At the r²SCAN level, Ba3Zr2SnO9 [P4/mmm] shows a theoretical minimum direct band gap of 3.251 eV.